Calculated properties

Compound & Symmetry & Theory & Remark & Result \\
\hline
Be5CdS4Te2 & P3m1 & TASK & - & direction-averaged hole mass m_h (harmonic mean) 0.361 m₀ \\
Cd3WN4 & I-42m & DFT (PBEsol) & doubtful & direction-averaged hole mass m_h (harmonic mean) 0.832 m₀ \\
O6PbTa2 & C2/m & rVV10 & - & direction-averaged hole mass m_h (harmonic mean) 0.726 m₀ \\
Ca6S2Se3Te & C2/m & DFT (r2SCAN) & - & direction-averaged hole mass m_h (harmonic mean) 0.492 m₀ \\
BaSb2Sr2 & P-3m1 & vdW-DF3-opt1 & - & direction-averaged hole mass m_h (harmonic mean) 0.255 m₀; G_VRH 14.79 GPa; E_Hill 38.07 GPa; C11 59.59 GPa; C12 24.31 GPa \\
InN4Sc2Y & Cmmm & sX-LDA & doubtful & direction-averaged hole mass m_h (harmonic mean) 0.712 m₀ \\
K2MgGeSe3S & Cm & DFT (r2SCAN) & - & direction-averaged hole mass m_h (harmonic mean) 0.867 m₀; largest normal-mode wavenumber at the simulation cell's Brillouin-zone center 367.4 cm-1; E_mix (ref. K2MgGeSe4 and K2MgGeS4, both I-42m) 3.494 meV atom⁻¹ \\
Cu2MnSe4Si & I-42m & PBEsol+U+SOC & - & direction-averaged hole mass m_h (harmonic mean) 0.277 m₀; maximum site-projected spin moment 4.531 μB; maximum magnitude of the site-projected orbital moment 0.007 μB \\
ordered Zn0.5Hg0.5SiO3 & R3 & DFT (PBEsol) & - & direction-averaged hole mass m_h (harmonic mean) 1.639 m₀; G_VRH 123.4 GPa; E_Hill 315.4 GPa; C11 465.3 GPa; C12 177.7 GPa \\
AgBiK2Rb3Sb & R3m & r2SCAN+SOC & - & direction-averaged hole mass m_h (harmonic mean) 0.775 m₀; E_mix (ref. Rb3K2AgSb2 and Rb3K2AgBi2, both R-3m) 1.406 meV atom⁻¹ \\
ScAlTa2O8 & Cmmm & DFT (PBEsol) & - & direction-averaged hole mass m_h (harmonic mean) 1.954 m₀; G_VRH 107.4 GPa; E_Hill 275.6 GPa; ν_VRH 0.283; longitudinal acoustic velocity (polycrystalline average) 7.111 km s⁻¹ \\
PtS6Sn2 & P-3m1 & rev-vdW-DF2 & - & direction-averaged hole mass m_h (harmonic mean) 1.264 m₀; G_VRH 26.67 GPa; E_Hill 66.15 GPa; C11 148.3 GPa; C12 41.11 GPa \\
Ga2Se5 & I4/m & DFT (LDA) & - & direction-averaged hole mass m_h (harmonic mean) 0.524 m₀; G_VRH 25.36 GPa; E_Hill 59.34 GPa; C11 63.98 GPa; C12 -3.07 GPa; C13 15.87 GPa \\
ordered In0.6Ga0.4As0.8P0.2 & Cm & DFT (r2SCAN) & - & direction-averaged hole mass m_h (harmonic mean) 0.079 m₀; largest normal-mode wavenumber at the simulation cell's Brillouin-zone center 323.4 cm-1; E_mix (ref. Ga5As4P and In5As4P, both Imm2) 20.24 meV atom⁻¹ \\
AsBi3Pd4Zr3 & I222 & DFT (PBEsol) & - & direction-averaged hole mass m_h (harmonic mean) 0.456 m₀; G_VRH 38.12 GPa; E_Hill 102.1 GPa; largest normal-mode wavenumber at the simulation cell's Brillouin-zone center 215.8 cm-1; E_mix (ref. Zr3Pd4As4 and Zr3Pd4Bi4, both I-42m) 28.52 meV atom⁻¹; ν_VRH 0.340 \\
CuScSe2 & I-42d & DFT (PBEsol) & doubtful & direction-averaged hole mass m_h (harmonic mean) 1.502 m₀ \\
ClCs2ORb & P4/mbm & LDA (VWN) & - & direction-averaged hole mass m_h (harmonic mean) 0.994 m₀ \\
KLiS & P4/nmm & DFT (LDA) & doubtful & direction-averaged hole mass m_h (harmonic mean) 1.016 m₀ \\
AlCaCl4F2In & C2 & DFT (PBEsol) & doubtful & direction-averaged hole mass m_h (harmonic mean) 2.056 m₀ \\
ZnHfN2 & I-42d & GLLB-SC & doubtful & direction-averaged hole mass m_h (harmonic mean) 1.525 m₀ \\
AsBrTe & P3m1 & rev-vdW-DF2 & - & direction-averaged hole mass m_h (harmonic mean) 0.586 m₀; G_VRH 17.67 GPa; E_Hill 44.05 GPa; C11 72.56 GPa; C12 18.28 GPa \\
Cl3FRbSb & P1 & hybrid DFT (HSE06) & doubtful & direction-averaged hole mass m_h (harmonic mean) 2.537 m₀ \\
At3In & C2/m & vdW-DF-cx & - & direction-averaged hole mass m_h (harmonic mean) 0.956 m₀ \\
Cl3F3Fr2GaNa & Fmm2 & DFT (r2SCAN) & - & direction-averaged hole mass m_h (harmonic mean) 1.292 m₀; largest normal-mode wavenumber at the simulation cell's Brillouin-zone center 527.2 cm-1 \\
ordered LiIn0.5Ga0.5Se2 & I-42m & DFT (PBEsol) & doubtful & direction-averaged hole mass m_h (harmonic mean) 0.413 m₀ \\
LiTiNO & Pmmn & DFT (PBEsol) & - & direction-averaged hole mass m_h (harmonic mean) 0.370 m₀; G_VRH 110.5 GPa; E_Hill 267.3 GPa; ν_VRH 0.210; longitudinal acoustic velocity (polycrystalline average) 8.748 km s⁻¹ \\
O2SrZn & R-3m & DFT (PBEsol) & - & direction-averaged hole mass m_h (harmonic mean) 1.326 m₀; G_VRH 13.99 GPa; E_Hill 39.17 GPa; C11 84.56 GPa; C12 35.99 GPa \\
Al3CuGa2O8 & Imm2 & DFT (r2SCAN) & doubtful & direction-averaged hole mass m_h (harmonic mean) 4.915 m₀ \\
BaCdCl2H2O2 & P3m1 & DFT (r2SCAN) & - & direction-averaged hole mass m_h (harmonic mean) 2.854 m₀ \\
AgAsGa2Te2 & I-4m2 & DFT (r2SCAN) & doubtful: the gap is so narrow that the bands may be inverted & direction-averaged hole mass m_h (harmonic mean) 0.079 m₀ \\
ordered Mg0.75Zn0.25S & R-3m & DFT (PBEsol) & - & direction-averaged hole mass m_h (harmonic mean) 0.863 m₀ \\
HSSeY & P2_1/m & DFT (PBEsol) & - & direction-averaged hole mass m_h (harmonic mean) 0.507 m₀; largest normal-mode wavenumber at the simulation cell's Brillouin-zone center 2551 cm-1 \\